Computed values

Formula, Case, Method, Remark, Result
a-Si₃N₄ with 4.3 NH₂/nm² and 4.3 NH/nm², "surface N atom (bonded to 2 H and Si; accepting an H bond from N, donating an H bond to N; 1.0 Å below the surface's top heavy atom; one of 5 alike)", r²SCAN ΔSCF on r²SCAN+rVV10 geometries, "its lab check passed, but had no case like this; one small patch, and a learned potential made the glass; the surface is metastable, as it has a lower form", "core-level N 1s binding energy (from the vacuum level, calibrated to one measured line) 402.50 eV; core-level N 1s binding-energy shift (relative to the substrate's own line) 1.48 eV; initial-state part of the N 1s shift (relative to the substrate's own line) 0.61 eV; final-state (screening) part of the N 1s shift (relative to the substrate's own line) 0.87 eV"
clean TiN(100) surface, "surface N atom (bonded to 5 Ti, and to Ru of the adsorbate; 0.2 Å below the adsorbate-free surface's top heavy atom) beside the adsorbed product of the step RuCp2 → Ru(C5H5)* + C5H5*, coverage 0.86 per nm²", RPBE ΔSCF on r²SCAN+rVV10 geometries, "its lab check passed, but had no case like this; the product may have lower forms", "core-level N 1s binding energy (from the Fermi level, calibrated to one measured line) 397.71 eV; core-level N 1s binding-energy shift (relative to the substrate's own line) 0.49 eV"
Ru(0001)-(2×2) with 0.25 ML of O in hcp sites, "N atom (in C4H12N2Si; bonded to 2 C and Si) of reacted SiH2(NMe2)2 (split into C4H12N2Si (on O and Ru) and 2 × H (on Ru)), coverage 0.99 per nm²", PBEsol ΔSCF on r²SCAN+rVV10 geometries, "its lab check passed, but had no case like this; other products may be lower", "core-level N 1s binding energy (from the Fermi level, calibrated to one measured line) 398.19 eV"
clean (001) face of TiSi₂ in the C54 structure, "N atom (bonded to 2 C and Hf) of intact adsorbed HfCp(NMe2)3, coverage 0.64 per nm²", PBEsol ΔSCF on r²SCAN+rVV10 geometries, "its lab check passed, but had no case like this; the thin slab distorts; the surface is metastable, as it has a lower form; partly dissociated, with a bond stretched by over 18%; the hole is probably overscreened in this small cell; a charge-transfer final state, so the main line may lie higher", "core-level N 1s binding energy (from the Fermi level, calibrated to one measured line) 398.24 eV"
bare RuAl(110), "N atom (bonded to 2 C and Hf) of intact adsorbed HfCp(NMe2)3, coverage 1.00 per nm²", r²SCAN ΔSCF on r²SCAN+rVV10 geometries, "its lab check passed, but had no case like this; partly dissociated, with a bond stretched by over 18%; at best metastable, as a reacted form is lower; the hole is probably overscreened in this small cell; a charge-transfer final state, so the main line may lie higher", "core-level N 1s binding energy (from the Fermi level, calibrated to one measured line) 397.85 eV"
α-quartz SiO₂(0001) with a geminal silanol density of 9.7 nm⁻², "N atom (in C11H25HfN3; bonded to 2 C and Hf) of reacted HfCp(NMe2)3 (turned into C11H25HfN3 (with H2 from the slab, on O)), coverage 0.70 per nm²", PBEsol ΔSCF on r²SCAN+rVV10 geometries, "its lab check passed, but had no case like this; other products may be lower", "core-level N 1s binding energy (from the vacuum level of the adsorbate-free surface, calibrated to one measured line) 404.11 eV"
clean NiAl(110) surface, "N atom (bonded to N and C, and to Al of the surface) of intact adsorbed benzotriazole, coverage 1.08 per nm²", r²SCAN ΔSCF on r²SCAN+rVV10 geometries, "its lab check passed, but had no case like this", "core-level N 1s binding energy (from the Fermi level, calibrated to one measured line) 399.53 eV"
bare AlN(10-10), "surface N atom (bonded to 3 Al, and to In of the adsorbate; level with the adsorbate-free surface's top heavy atom; one of 2 alike) beside intact adsorbed InMe3, coverage 1.08 per nm²", HSE06 ΔSCF on r²SCAN+rVV10 geometries, "its lab check passed, but had no case like this; partly dissociated, with a bond stretched by over 18%; at best metastable, as a reacted form is lower", "core-level N 1s binding energy (from the vacuum level of the adsorbate-free surface, calibrated to one measured line) 401.26 eV; core-level N 1s binding-energy shift (relative to the substrate's own line) 0.14 eV"
hydroxylated m-HfO₂(1̄11) slab with 2.3 singly coordinated and 2.3 bridge-bonded OH groups per nm² of surface, "N atom (bonded to H and 2 Si, and to Hf of the surface; donating an H bond to O) of intact adsorbed SiMe3(NHSiMe3), coverage 0.76 per nm²", r²SCAN ΔSCF on r²SCAN+rVV10 geometries, "its lab check passed, but had no case like this", "core-level N 1s binding energy (from the vacuum level of the adsorbate-free surface, calibrated to one measured line) 403.21 eV"
bare m-ZrO₂(1̄11) surface, "N atom (in C9H24HfN3; bonded to 2 C and Hf, and to Zr of the surface; one of 2 alike) of the adsorbed product of the step Hf(NEtMe)4 → Hf(NEtMe)3* + NEtMe*, coverage 0.75 per nm²", r²SCAN ΔSCF on r²SCAN+rVV10 geometries, "its lab check passed, but had no case like this; the product may have lower forms", "core-level N 1s binding energy (from the vacuum level of the adsorbate-free surface, calibrated to one measured line) 402.93 eV"
unpassivated silicon (100) in the p(2×2) tilted-dimer structure, "N atom (bonded to 2 C and Ta; one of 3 alike) of intact adsorbed Ta(NMe2)5, coverage 0.85 per nm²", PBEsol ΔSCF on r²SCAN+rVV10 geometries, "its lab check passed, but had no case like this; partly dissociated, with a bond stretched by over 18%; at best metastable, as a reacted form is lower; less sure, as electrons probably drifted into a level that the hole pulls down", "core-level N 1s binding energy (from the vacuum level of the adsorbate-free surface, calibrated to one measured line) 404.85 eV"
gaseous tetrakis(dimethylamido)molybdenum (Mo(NMe2)4), "N atom (bonded to 2 C and Mo; one of 4 alike), isolated molecule", HSE06 ΔSCF on r²SCAN+rVV10 geometries, "its lab check passed, but lacked some of these elements", "core-level N 1s binding energy (from the vacuum level, calibrated to one measured line) 403.14 eV; core-level N 1s binding-energy shift (relative to N bonded to 3 H in gaseous NH3) -2.38 eV"
amorphous HfO2 between TiN(001) electrodes, N atom (bonded to 5 Ti at 2.11 to 2.23 Å and 1 Hf at 2.13 Å; in the electrode's outer plane) in a stack, LAK ΔSCF on r²SCAN geometries, "atoms' shifts narrowly missed their lab check; one small model of the interface; the stack has a lower, rebuilt form", "core-level N 1s binding energy (from the Fermi level, calibrated to one measured line) 397.27 eV; core-level N 1s binding-energy shift (relative to the mean line inside the electrode) 0.21 eV"
W(110)–monoclinic HfO₂(010)–W(110) junction with O added at an areal density of 5.6 nm⁻², added N atom (bonded to 2 W at 2.03 to 2.14 Å and 2 Hf at 2.13 to 2.15 Å; 1.7 Å into the monoclinic HfO2(010) from the electrode's outer plane) at N on O's site (1.7 Å into the monoclinic HfO2(010) from the electrode's outer plane) in a stack, LAK ΔSCF on r²SCAN geometries, atoms' shifts narrowly missed their lab check; one small model of the interface; the oxide's binding energies are probably too high, "core-level N 1s binding energy (from the Fermi level, calibrated to one measured line) 396.38 eV"
"bare CoSi2(111), ending in a Si-Co-Si trilayer", "N atom (bonded to H, and to 3 Si of the surface) of intact adsorbed NH, coverage 0.91 per nm²", r²SCAN ΔSCF on r²SCAN+rVV10 geometries, "its lab check passed, but had no case like this; a bond of the surface opens", "core-level N 1s binding energy (from the Fermi level, calibrated to one measured line) 398.18 eV"
gaseous N-methylmethanimine (MeNCH2), "N atom (bonded to 2 C), isolated molecule", PBEsol ΔSCF on r²SCAN+rVV10 geometries, -, "core-level N 1s binding energy (from the vacuum level, calibrated to one measured line) 405.31 eV; core-level N 1s binding-energy shift (relative to N bonded to 3 H in gaseous NH3) -0.21 eV"
monoclinic HfO2(001) between TaN(001) electrodes, N atom (bonded to 5 Ta at 2.03 to 2.15 Å; 4.3 Å into the electrode from the electrode's outer plane) in a stack, PBEsol ΔSCF on r²SCAN geometries, "atoms' shifts narrowly missed their lab check; one small model of the interface; the stack has a lower, rebuilt form", "core-level N 1s binding energy (from the Fermi level, calibrated to one measured line) 397.71 eV; core-level N 1s binding-energy shift (relative to the mean line inside the electrode) -0.30 eV; initial-state part of the N 1s shift (relative to the mean line inside the electrode) -0.55 eV; final-state (screening) part of the N 1s shift (relative to the mean line inside the electrode) 0.25 eV"